First-principles data

[the study of doping limits (r²SCAN, against HSE06's band edges)] CuIn₂Se₃Br (P1, #1): E_CBM − E_pin for n-type doping = 0.57 eV, p-type Fermi-level pinning energy above the valence-band maximum = 0.17 eV
[HSE06 hybrid DFT] ordered MgSe₀.₂S₀.₈ (I4/mmm, #139): theoretical minimum vertical gap between the valence and conduction bands = 3.69 eV, theoretical band gap including spin-orbit coupling = 3.46 eV
[r2SCAN meta-GGA] Sc₃In₅ (221) (Cmmm, #65) (remark: on (221), N next to Sc, H to In and Sc): final-state energy for NH₃ dissociation onto adjacent sites (r2SCAN) = -1.54 eV
[RPBE] Fe₃Co₄Al (100) (P4/mmm, #123): RPBE adsorption energy of H = -0.54 eV
[HSE06 hybrid DFT] Ca3AsN (Pnma): theoretical energy band gap = 1.68 eV
[r2SCAN meta-GGA] ordered Hf₀.₅Zr₀.₅Zn (110) (Fm3̄m, #225): surface energy per unit area = 1.91 J m-2
[r²SCAN+rVV10] ordered InAs₀.₂₅P₀.₇₅ (I4̄2m, #121): magnetic moment = 0.00 μB per atom
[r2SCAN meta-GGA] Ca₇Ge₃O₂ (Cmmm, #65): D_calc = 3.41 g/cm3, energy relative to competing phases = 122 meV atom⁻¹, E_coh = 4.11 eV per atom, D(EF) = 0.33 per eV per atom
[r²SCAN+D4] Ta3Te2 (I4/mmm): formation enthalpy = -0.29 eV per atom
[r2SCAN meta-GGA] Fe3Pd8 (C2/m), (20-5) surface: surface energy per unit area = 1.80 J m-2
[r2SCAN meta-GGA] gallium sesquitelluride (Cc, #9), neutral missing Ga atom: change in net spin moment caused by a single vacancy = 0.64 μB
[r2SCAN meta-GGA] YSc₄Zr (001) (Amm2, #38): surface energy per unit area = 1.15 J m-2
[HSE06 hybrid DFT] AgCuZnSiTe₄ (I4̄, #82): volume = 28.4 Å³/atom
[B3LYP] Pb7Ti16SnO48 (C2/m): volume = 12.2 Å³/atom
[HSE06 hybrid DFT] Ag₂InBS₄ (I4̄, #82): theoretical minimum vertical gap between the valence and conduction bands = 2.43 eV
[r2SCAN meta-GGA] Fe₅Al₄Si (P4/mmm, #123): volume = 12.1 Å³/atom
[r2SCAN meta-GGA] In₅S₇ (C2/m, #12): shear modulus G = 23 GPa, Young's modulus of elasticity = 58 GPa
[OFR2] Mg6GaSn2 (Immm): formation enthalpy = -0.18 eV per atom
[r2SCAN meta-GGA] Cu7Ge (P-6m2): volume = 11.9 Å³/atom
[r²SCAN+D4] CdGe₁₅Si₁₆S₄₈ (P1, #1): formation enthalpy = -0.56 eV per atom
[r²SCAN+rVV10] spinel zinc gallium oxide (Fd3̄m, #227): energy of the self-trapped hole level above the valence band maximum = 0.72 eV, self-trapping energy of the hole polaron = 0.21 eV
[r2SCAN meta-GGA] Hf₃Ni₄Si₄ (Immm, #71): volume = 13.8 Å³/atom
[r2SCAN meta-GGA] CaAlSiH (P3m1, #156): K0 = 58 GPa
[r2SCAN meta-GGA] Ta2W3 (I4/mmm), (107) surface: WF = 4.48 eV